DFT-r2SCAN predicts that Sr4Ni3PdIn4 (space group Pm) (-1% biaxial strain parallel to (010)) has a DOS near EF (about ±0.4 eV) of 0.619 states/eV per atom and a mean in-plane stress (negative in compression) of -0.765 GPa.

DD-RSH-CAM gives C16H15 (space group P-1) (P = 0.5 GPa) a theoretical min. direct gap of 2.272 eV.

DFT-r2SCAN gives Si2CSn (space group Pmm2) a mean atomic volume of 17.4 Å^3/atom.

HISS predicts that C12H8AgN5O3 (space group C2) (P = 1 GPa) has a theoretical min. direct gap of 3.694 eV.

DFT-PBEsol predicts that RuAl3 (space group P63/mmc) has a formation energy per atom of -0.51 eV/atom.

DFT-r2SCAN predicts that Ni5RuAl6 (space group Cmmm) has a DOS near EF (about ±0.4 eV) of 0.453 states/eV per atom, a GH of 64.20 GPa, a Hill Young's modulus EH of 172.4 GPa, a Poisson's ratio (Hill) of 0.343, a polycrystalline longitudinal sound velocity of 6.477 km s⁻¹ and a polycrystalline transverse sound velocity of 3.166 km s⁻¹.

DFT-HSE06 predicts that ordered Mg0.5Zn1.5La (space group P4/mmm) (+4.5% shear deformation between [110] and [001]) has a theoretical energy band gap of 0.00 eV.

DFT-HSE06 gives Mn2Pd3Ge (space group P-3m1) (P = 6 GPa) a DOS near EF (about ±0.2 eV) of 0.308 states/eV per atom, a spin polarization near the Fermi level of -7.02 %, a GH of 38.23 GPa, a Hill Young's modulus EH of 106.5 GPa, an elastic constant C11 of 242.4 GPa and an elastic constant C12 of 136.0 GPa.

DFT-HSE06 predicts that corundum-type Mg4Ta2O9 (P = 6 GPa) has a theoretical min. direct gap of 5.988 eV.

PET-OMAD-S (machine-learned potential) predicts that Hf4Mo (space group C2/m) has a minimum optical phonon frequency ω_min at the Γ point (imaginary modes negative) of 41.19 cm-1.

DFT-r2SCAN gives Ba2SrPbS4 (space group P2/m) a GH of 28.10 GPa, a Hill Young's modulus EH of 70.87 GPa, a Poisson's ratio (Hill) of 0.261, a polycrystalline longitudinal sound velocity of 4.247 km s⁻¹ and a polycrystalline transverse sound velocity of 2.414 km s⁻¹.

BEEF-vdW predicts that niobium gallium carbide MAX phase (space group P63/mmc) ([0001] axis strained uniaxially by -1%) has a mean atomic volume of 14.6 Å^3/atom.

PET-OMat-S (machine-learned potential) predicts that Cu3Co4Ag (space group Cm) (remark: without LO-TO splitting) has a highest phonon wavenumber at q = 0 (without LO–TO splitting) of 288 cm-1.

PET-OMat-S (machine-learned potential) gives Pd2F5 (space group C2/c) a minimum optical phonon frequency ω_min at the Γ point (imaginary modes negative) of 70.95 cm-1.

DFT-PBEsol predicts that VCoGe (space group F-43m) has a mean atomic volume of 13.5 Å^3/atom.

DFT-r2SCAN gives LiTlO (space group P63mc) a harmonic average of the effective mass of holes over crystal directions of 1.031 m₀.